* MgPbS2 (space group P4/mmm, tetragonal): DFT-PBE (remark: doubtful: it includes the strain energy of another functional's geometry) energy of mixing from PbS and MgS in the Fm-3m structure 176.0 meV/atom